[vdW-DF-cx] (100)-oriented TiIrO4 surface (Cmmm, no. 65), 6.4 Å film: γ_surf = 1.51 J/m2
[PET-OMat-S (machine-learned potential)] Pb2Si3Ge5 (Cm, no. 8): formation energy per atom = 0.17 eV atom⁻¹
[PET-OMat-S (machine-learned potential)] Cs5KTe2H2 (I4/mmm): Debye temperature ΘD from the average sound velocity = 143.5 K
[LDA] orthorhombic MgSiN2 (Pna21), (010) surface, 6.5 Å film: valence band maximum below the vacuum level = 5.52 eV
[PBE] BaSrTi2O6 (I4mm, no. 107), neutral O vacancy defect (VO) (6-fold site), 40-atom cell: maximum host-atom displacement = 0.350 angstrom
[AM05] AlGa2As2Sb (P1, no. 1): formation energy per atom = -0.27 eV atom⁻¹
[PET-OMAD-S+D3(BJ) (machine-learned potential)] (010)-oriented BaNCSCl surface (P2_1/m, no. 11), 6.9 Å film: γ_surf = 0.47 J/m2
[PBE] Hf2ZrSnO8 (P1) (remark: doubtful: it includes the strain energy of another functional's geometry): formation energy per atom = -2.96 eV atom⁻¹